First-principles data

formula & case & method & remark & result \\
\hline
amorphous 1:1:2 indium-gallium-zinc oxide & Ga atom (neighbours O at 1.89, 1.94, 1.99 and 2.00 Å; H at 1.66 Å; nearest metal Zn at 3.14 Å; 1.66 Å from the defect) at an O vacancy with one H 2.2 Å away (charge -1; as H on metal; the missing O was bonded to 2 Ga and 1 Zn; the metals nearest to the vacant site are Ga at 1.6 Å, Zn at 1.7 Å, Ga at 2.7 Å, Zn at 3.1 Å and Zn at 3.2 Å) & HSE06 on r²SCAN geometries & such values missed their lab check; a learned potential made the glass; metals trap two of the electrons, and in HSE06 such forms are almost never as stable as charge +1; includes a lasting rearrangement of the glass & ⁷¹Ga QCC (C_Q) -10.3 MHz; EFG asymmetry parameter η 0.78 \\
amorphous indium-gallium oxide (1:1 In:Ga) & Ga atom (bonded to 4 O; 3.48 Å from the defect) at interstitial H (charge -1; as H on metal; nearest metals In at 1.8 Å, In at 2.0 Å, Ga at 3.1 Å, Ga at 3.5 Å and Ga at 3.7 Å) & HSE06 on r²SCAN geometries & such values missed their lab check; a learned potential made the glass; usually not the lowest form at this charge & ⁷¹Ga QCC (C_Q) 23.0 MHz \\
amorphous gallium-zinc oxide (2:1 Ga:Zn) & Ga atom (bonded to 4 O at 1.85 to 1.89 Å), quenched structure 6, no defects & r²SCAN with semicore states & such values missed their lab check; a learned potential made the glass & ⁷¹Ga QCC (C_Q) 14.0 MHz \\
amorphous Ga-Zn oxide (Ga:Zn = 5:1) & Ga atom (bonded to 5 O; to 6 O without the defect; 2.43 Å from the defect) at an O vacancy with two H 2.7 and 4.2 Å away (charge +2; as one H on metal and a hydroxyl; the missing O was bonded to 3 Ga; the metals nearest to the vacant site are Ga at 2.0 Å, Ga at 2.1 Å, Ga at 2.4 Å, Ga at 2.8 Å and Ga at 3.4 Å) & r²SCAN & such values missed their lab check; a learned potential made the glass & ⁷¹Ga QCC (C_Q) 9.7 MHz; EFG asymmetry parameter η 0.82 \\
amorphous indium-gallium oxide (3:1 In:Ga) & Ga atom (bonded to 6 O at 1.90 to 2.16 Å), quenched structure 6, no defects & r²SCAN with semicore states & such values missed their lab check; a learned potential made the glass & ⁷¹Ga QCC (C_Q) 13.4 MHz \\
amorphous 1:2:1 indium-gallium-zinc oxide & Ga atom (bonded to 4 O; to 5 O without the defect; 2.81 Å from the defect) at interstitial H (charge -1; as H on metal; nearest metals Ga at 1.5 Å, Ga at 2.6 Å, Ga at 2.8 Å, Ga at 3.4 Å and Zn at 3.4 Å) & LAK on r²SCAN geometries & such values missed their lab check; a learned potential made the glass; usually not the lowest form at this charge; includes a lasting rearrangement of the glass & ⁷¹Ga QCC (C_Q) 23.4 MHz \\
amorphous indium-gallium oxide (1:2 In:Ga) & Ga atom (bonded to 4 O at 1.82 to 1.90 Å), quenched structure 3, no defects & LAK on r²SCAN geometries & such values missed their lab check; a learned potential made the glass & ⁷¹Ga QCC (C_Q) 10.9 MHz \\
am-Ga2O3 & Ga atom (with a share of the trapped electrons; neighbours O at 1.88, 1.97, 2.08 and 2.08 Å; nearest metal Ga at 2.54 Å; 1.65 Å from the defect) at an O vacancy (charge 0; the missing O was bonded to 3 Ga; nearest metals Ga at 1.4 Å, Ga at 1.7 Å, Ga at 2.3 Å, Ga at 3.0 Å and Ga at 3.6 Å) & r²SCAN & such values missed their lab check; a learned potential made the glass & ⁷¹Ga QCC (C_Q) -27.2 MHz; EFG asymmetry parameter η 0.18 \\
amorphous Ga-Zn oxide (Ga:Zn = 1:1) & Ga atom (bonded to 4 O; 3.20 Å from the defect) at interstitial H (charge -1; as a hydroxyl; nearest metals Zn at 2.4 Å, Ga at 2.5 Å, Ga at 2.6 Å, Zn at 2.7 Å and Ga at 3.0 Å) & HSE06 on r²SCAN geometries & such values missed their lab check; a learned potential made the glass; metals trap two of the electrons; includes a lasting rearrangement of the glass; the sign means little, as η is near 1 & ⁷¹Ga QCC (C_Q) -26.8 MHz \\
amorphous indium-gallium oxide (2:1 In:Ga) & Ga atom (bonded to 5 O; 3.79 Å from the defect) at an O vacancy (charge 0; the missing O was bonded to 1 In and 2 Ga; nearest metals In at 1.5 Å, Ga at 1.9 Å, In at 3.2 Å, Ga at 3.2 Å and Ga at 3.4 Å) & HSE06 on r²SCAN geometries & such values missed their lab check; a learned potential made the glass; includes a lasting rearrangement of the glass & ⁷¹Ga QCC (C_Q) 14.7 MHz \\
amorphous indium-gallium oxide (1:5 In:Ga) & Ga atom (bonded to 4 O; 3.04 Å from the defect) at an O vacancy (charge 0; the missing O was bonded to 1 In and 2 Ga; nearest metals Ga at 1.6 Å, Ga at 2.1 Å, In at 2.2 Å, Ga at 3.0 Å and Ga at 3.3 Å) & HSE06 on r²SCAN geometries & such values missed their lab check; a learned potential made the glass & ⁷¹Ga QCC (C_Q) -16.3 MHz \\
amorphous 2:3:1 indium-gallium-zinc oxide & Ga atom (bonded to 5 O; 3.35 Å from the defect) at interstitial H (charge +1; as a hydroxyl; nearest metals Zn at 2.5 Å, In at 2.7 Å, Zn at 2.7 Å, In at 2.8 Å and Ga at 3.1 Å) & HSE06 on r²SCAN geometries & such values missed their lab check; a learned potential made the glass; includes a lasting rearrangement of the glass & ⁷¹Ga QCC (C_Q) -13.0 MHz \\
amorphous 3:2:1 indium-gallium-zinc oxide & Ga atom (bonded to 4 O at 1.82 to 1.89 Å) (the lower in coupling of 2 such), quenched structure 7, no defects & r²SCAN with semicore states & such values missed their lab check; a learned potential made the glass & ⁷¹Ga QCC (C_Q) 15.6 MHz \\
amorphous Ga-Zn oxide (Ga:Zn = 1:2) & Ga atom (bonded to 5 O; 2.73 Å from the defect) at interstitial H (charge +1; as a hydroxyl; nearest metals Ga at 2.4 Å, Zn at 2.5 Å, Zn at 2.5 Å, Zn at 2.7 Å and Zn at 2.7 Å) & LAK on r²SCAN geometries & such values missed their lab check; a learned potential made the glass; includes a lasting rearrangement of the glass & ⁷¹Ga QCC (C_Q) 17.1 MHz \\
amorphous 1:3:6 indium-gallium-zinc oxide & Ga atom (with a share of the trapped electrons; neighbours O at 1.92, 1.93 and 1.94 Å; nearest metal Zn at 2.41 Å; 3.89 Å from the defect) at an O vacancy holding one H (charge -1; as H on metal; the missing O was bonded to 1 Ga and 3 Zn; nearest metals Ga at 1.8 Å, Zn at 2.0 Å, Zn at 2.0 Å, Zn at 2.6 Å and In at 3.3 Å) & r²SCAN & such values missed their lab check; a learned potential made the glass; it may ionize in a larger cell; metals trap two of the electrons, and in HSE06 such forms are almost never as stable as charge +1; the sign means little, as η is near 1 & ⁷¹Ga QCC (C_Q) -18.6 MHz; EFG asymmetry parameter η 0.90 \\
amorphous In-Ga-Zn oxide (In:Ga:Zn = 1:4:1) & Ga atom (bonded to 4 O; 2.26 Å from the defect) at an O vacancy (charge +2; the missing O was bonded to 3 Ga; nearest metals Ga at 2.3 Å, Ga at 2.3 Å, Ga at 2.9 Å, Zn at 3.0 Å and Ga at 3.0 Å) & r²SCAN & such values missed their lab check; a learned potential made the glass; includes a lasting rearrangement of the glass & ⁷¹Ga QCC (C_Q) 22.8 MHz; EFG asymmetry parameter η 0.47 \\